Mg3FeSi2O8 (Pmc21, no. 26), uniaxial strain ε = +2.25% along [010] by r²SCAN -> longest Mg–neighbour distance in the first coordination sphere 2.215 angstrom, average lateral strain -0.570 %